Task: estimate the PBEsol on HSE06 geometries result for a substitutional W impurity at the Hf site paired with a substitutional La impurity at the Hf site (W_Hf–La_Hf) in monoclinic hafnium oxide (P2_1/c) (charge +2, spin 1/2, about C1 symmetry, nucleus: O with 1 O at 2.09 Å and 4 Hf at 2.19 to 2.56 Å, with the most spin).
Answer: isotropic hyperfine interaction with the oxygen-17 nucleus -50.4 MHz, ¹⁷O anisotropic hfi parameter (A∥ − a)/2 -68.2 MHz, ¹⁷O quadrupolar coupling constant C_Q -5.93 MHz and Voronoi atomic spin population ρ 0.432 electrons

Task: estimate the r²SCAN on HSE06 geometries result for a substitutional Au impurity at the Zr site (Au_Zr) in monoclinic zirconia (P2_1/c) (charge +2, spin 1/2, about C1 symmetry, nucleus: O with 3 Zr at 2.17 to 2.24 Å, with the most spin) (remark: in a test radical the isotropic part was over 25% off the all-electron value).
Answer: isotropic hyperfine interaction with the oxygen-17 nucleus -88.6 MHz and ¹⁷O anisotropic hfi parameter (A∥ − a)/2 -110 MHz

Q: What does HSE06 give for a H interstitial defect paired with a substitutional Y impurity at the Hf site (H_i–Y_Hf) in HZO (HfZrO4) (Pc) (polar orthorhombic phase, Hf and Zr in alternate (001) planes, charge -1, spin 1/2, about C1 symmetry, nucleus: O with 2 Zr at 2.11 to 2.30 Å and 2 Hf at 2.13 to 2.20 Å, 2.3 Å from the atom with the most spin) (remark: this charge is never the stable one)?
A: The isotropic hyperfine interaction with the oxygen-17 nucleus is -7.17 MHz, the ¹⁷O anisotropic hfi parameter (A∥ − a)/2 is -3.19 MHz, the ¹⁷O quadrupolar coupling constant C_Q is -1.14 MHz, the asymmetry parameter of the electric-field-gradient (EFG) tensor is 0.68, the Voronoi atomic spin population ρ is 0.032 electrons and the s-projected spin magnetization within the atom's PAW sphere is 0.001 electrons.

Q: What does DD-PBE0 on HSE06 geometries give for a substitutional F impurity at the O site paired with a substitutional Ca impurity at the Ga site (F_O–Ca_Ga) in monoclinic gallium oxide (charge +1, spin 1/2, on the O site with 3 Ga at a mean 1.91 Å and the Ga site with 6 O at a mean 2.00 Å, about C1 symmetry, nucleus: O with 2 Ga at 1.90 to 2.07 Å and 1 Ca at 2.31 Å, with the most spin)?
A: The isotropic hyperfine interaction with the oxygen-17 nucleus is -57.2 MHz, the ¹⁷O anisotropic hfi parameter (A∥ − a)/2 is -127 MHz, the ¹⁷O quadrupolar coupling constant C_Q is -14.3 MHz and the Voronoi atomic spin population ρ is 0.861 electrons.

Task: estimate the r²SCAN on HSE06 geometries result for a substitutional Ta impurity at the Al site (Ta_Al) in sapphire (alumina) (charge -1, spin 3/2, about C3 symmetry, nucleus: O with 4 Al at 1.85 to 2.00 Å, 3.23 Å from the atom with the most spin, mean of 3 alike) (remark: in a test radical the isotropic part was over 25% off the all-electron value).
Answer: isotropic hyperfine interaction with the oxygen-17 nucleus -2.19 MHz and ¹⁷O anisotropic hfi parameter (A∥ − a)/2 -0.56 MHz

Q: What does r²SCAN on HSE06 geometries give for a substitutional Hg impurity at the Mg site (Hg_Mg) in magnesium oxide (MgO) (Fm-3m) (charge +2, spin 1, about Oh symmetry, nucleus: O with 5 Mg at 2.13 to 2.16 Å and 1 Hg at 2.15 Å, 2.15 Å from the atom with the most spin, mean of 6 alike) (remark: in a test radical the isotropic part was over 25% off the all-electron value)?
A: The isotropic hyperfine interaction with the oxygen-17 nucleus is -24.9 MHz and the ¹⁷O anisotropic hfi parameter (A∥ − a)/2 is -19.5 MHz.

Q: What does r²SCAN on HSE06 geometries give for a substitutional Mn impurity at the Ge site (Mn_Ge) in argutite (germanium dioxide) (charge 0, spin 3/2, about D2h symmetry, nucleus: O with 2 Ge at 1.88 Å and 1 Mn at 1.91 Å, 1.91 Å from the atom with the most spin, mean of 2 alike) (remark: in a test radical the isotropic part was over 25% off the all-electron value)?
A: The isotropic hyperfine interaction with the oxygen-17 nucleus is 0.70 MHz and the ¹⁷O anisotropic hfi parameter (A∥ − a)/2 is 1.86 MHz.

Task: estimate the HSE06 result for a Cu interstitial defect paired with a substitutional S impurity at the O site (Cu_i–S_O) in alpha-quartz silica (charge 0, spin 1/2, about C1 symmetry, nucleus: O with 2 Si at 1.61 to 1.66 Å, 2.86 Å from the atom with the most spin) (remark: this charge is never the stable one).
Answer: isotropic hyperfine interaction with the oxygen-17 nucleus -70.3 MHz, ¹⁷O anisotropic hfi parameter (A∥ − a)/2 -17.5 MHz, ¹⁷O quadrupolar coupling constant C_Q -4.33 MHz, asymmetry parameter of the electric-field-gradient (EFG) tensor 0.74, Voronoi atomic spin population ρ 0.109 electrons and s-projected spin magnetization within the atom's PAW sphere 0.008 electrons